Calculations on Cs7Au5O2 (space group Immm, no. 71) with r2SCAN yield a second-order elastic constant C11 of 30.2 GPa, a second-order elastic constant C12 of 7.6 GPa, a second-order elastic constant C13 of 8.2 GPa, a second-order elastic constant C22 of 41.6 GPa, a second-order elastic constant C23 of 12.4 GPa and a second-order elastic constant C33 of 23.5 GPa.

With r2SCAN+rVV10, we obtain for Na4BiH (space group C2/m, no. 12) an average electron effective mass of 0.42 m0.